Computed values

compound, symmetry, theory, remark, "energy of mixing ΔE_mix (reference states: La4O and Y4O, both in space group Pm-3m) [meV/atom]"
La2OY2, #123, optB88-vdW, doubtful: the cell and its end members may not have kept one structure, -37.47